Calculated properties

Crystal  Space group  System  Theory  Remark  Result
WMg2N3  C2/c  -  r2SCAN  -  formation energy -0.94 eV/atom
Ga2SiTe  I-42d  -  DD-RSH-CAM  -  calculated DD-RSH-CAM band gap 1.39 eV
Zn2Pd2Sr  I4/mmm  -  r2SCAN+rVV10  -  Wulff-averaged surface energy 1.132 J m-2; dominant facet family's share of the equilibrium crystal shape (ECS) area 44 %; equilibrium crystal shape (ECS) flatness 1; elongation of the Wulff shape 1; particle sphericity from the Wulff construction 0.95; nanoparticle formation energy (size 5 nm) -0.360 eV/atom
NbSc7Au8S16  C2/m  -  r2SCAN  -  atomic volume 22.4 Å^3/atom
ordered Mg0.5Zn0.5SiP2  I-4  -  derived from HSE06, and from the study of doping limits (r2SCAN+rVV10, against HSE06's band edges)  -  doping-limit window width 1.64 eV
Na6MgTi3Si2O8(PO4)4  P1  -  r2SCAN+rVV10  -  net magnetization 0.00 μB per atom
Al2Ge2O7  C2/c  -  r2SCAN  -  self-trapped hole level depth 2.99 eV; hole self-trapping energy 0.996 eV
ordered CdGeAs0.5P1.5  C2  -  r2SCAN, without spin-orbit coupling, at 300 K  -  electron density-of-states effective mass 0.08 mₑ; hole density-of-states effective mass 0.33 mₑ
AlZnON  Pmc21  (010) facet  r2SCAN  -  surface energy per unit area 1.75 J m-2
Sc4C2Se  Cmcm  -  r2SCAN  -  formation energy -1.03 eV/atom
BaMoP2O8  C2/m  -  r2SCAN  -  net magnetization 0.00 μB per atom
Th2Si3  P6/mmm  -  r2SCAN  -  net magnetization 0.00 μB per atom
AlTb16P15  Im-3m  -  PBEsol  4f moments left out  net magnetization 0.00 μB per atom
Ga6La  P4/nbm  -  r2SCAN+rVV10  -  formation energy -0.41 eV/atom
LuNi5  P6/mmm  -  r2SCAN  -  B0 173 GPa
AlB2-type Ga2Ba  P6/mmm  (10-11) facet  r2SCAN+rVV10  -  surface energy per unit area 0.79 J m-2
ZnSr4Si3  Amm2  -  r2SCAN  the magnetic order is undecided  max. atomic moment 0.03 μB; magnetic polarization J 0.02 T; spin polarization ratio at the Fermi energy (absolute value) 14 %
Mn2CoLi3O6  C2  -  r2SCAN+U  -  max. atomic moment 3.34 μB; magnetic polarization J 0.00 T; ferromagnetic stabilization energy relative to the lowest competing magnetic order -8 meV per magnetic atom
InPd6Mg  I4mm  -  r2SCAN  -  formation energy -0.48 eV/atom
In6Pd6Ca  Immm  -  r2SCAN  -  net magnetization 0.00 μB per atom
Ca2YBiO6  R3  -  r2SCAN  -  net magnetization 0.00 μB per atom
Sn2Y  Cmcm  -  r2SCAN  -  net magnetization 0.00 μB per atom
Mn3Rb4F10  I4/mmm  -  r2SCAN+U  -  formation energy -3.03 eV/atom
GaPtLa  Pnma  -  r2SCAN  -  rigidity modulus 26 GPa; E 72 GPa
sulvanite-type VCu3Se4  -  -  HSE06 with spin-orbit coupling where it matters, at 300 K  -  hole density-of-states effective mass (HSE06) 1.14 mₑ
BaHoAgS3  C2/m  -  HSE06  4f moments left out  net magnetization 0.00 μB per atom
BeGdCsTe3  Cmcm  -  HSE06  -  calculated Eg (direct) 2.15 eV; calculated electronic band gap Eg with SOC included 1.84 eV
CuY2Ge3  Fmmm  dilute Bi solute  r2SCAN  -  enthalpy of solution of Bi 1.74 eV; solution energy of Bi at the solubility limit 1.95 eV; misfit volume of Bi 10.3 Å^3
Ga7CuAs6Te2  P-4m2  (001) facet  r2SCAN  -  ionization potential (IP) 5.15 eV
Bi7YGe6O24  R3  -  r2SCANh  -  net magnetization 0.00 μB per atom
Sc5SbSe4  Immm  (010) facet  r2SCAN  -  work function φ 3.01 eV
Nb4O5  P42/nmc  interstitial Ni  r2SCAN  -  single-atom nickel binding energy in the host -3.39 eV; volume change on inserting one Ni atom 8.9 Å^3; net cell magnetic moment change ΔM for one added Ni atom 0.00 μB